1T-TiSe2 was studied in r²SCAN+D3(BJ), where its lowest optical phonon frequency at Γ (imaginary shown as negative) equals 145.7 cm^-1. Within MACE-MPA-0 (machine-learned potential), Al3GaIn3Sb7 (R3m, #160) is found to have a volume of 32.5 A^3/atom. Sn3Ge7 (R3m) (+1.5% biaxial strain in the (0001) plane) was studied in PBE, where its volume equals 28.3 A^3/atom. MoOS (P4/nmm, #129) was studied in WC, where its volume equals 13.6 A^3/atom. Within PBE, a two-dimensional crystal of GaSe is found to have an ionization potential (IP) of 5.83 eV. Within PBEsol, FePt (P-6m2, #187) (remark: doubtful) is found to have a density of states within about 0.2 eV of the Fermi energy of 0.765 states/eV per atom. Within PET-OMat-S (machine-learned potential), AlIn2AsSb2 (P3m1, #156) (biaxially strained by +1% in the (0001) plane) (remark: without LO-TO splitting) is found to have a highest optical phonon frequency at Γ of 297 cm^-1. Zr3SiO8 (P2/m) (on the lattice of Sn3SiO8) was studied in HSE06@PBE, where its computed band-gap energy equals 4.74 eV. ordered W3Ga0.5Al0.5 (Pm-3, #200) was studied in MACE-MPA-0 (machine-learned potential), where its longitudinal sound velocity vl (polycrystalline) equals 5.428 km s⁻¹, its speed of sound (shear waves, polycrystal) equals 2.925 km s⁻¹ and its Debye temperature derived from elastic moduli equals 389.6 K. Within revPBE, MgZn2O3 (I-4m2) (+1.2% biaxial strain in the (001) plane) is found to have an elastic strain energy of 1.172 meV per atom and a mean in-plane stress σ∥ (positive = tensile) of 1.198 GPa. FeNbSe4 (P-6m2) (+1.5% uniaxial strain along [11-20]) was studied in rev-vdW-DF2, where its length of lattice vector c equals 12.20 Å, its volumetric mass density equals 6.294 g/cm^3, its average nearest-neighbor distance equals 2.506 Å, its distance from iron to the closest atom in its first coordination shell equals 2.422 Å, its largest Fe–ligand distance in the first coordination shell equals 2.432 Å and its mean transverse normal strain equals -0.362 %. Within PBEsol, ordered Hf0.25Zr0.5Ti0.25O2 (Pm, #6) (biaxially strained by -1.5% in the (100) plane) is found to have a cell parameter a of 5.360 Å, a unit-cell parameter b of 3.357 Å, a length of lattice vector c of 7.465 Å, a volumetric mass density of 6.824 g/cm^3, an average nearest-neighbor distance of 2.010 Å and a distance from titanium to the closest atom in its first coordination shell of 1.925 Å.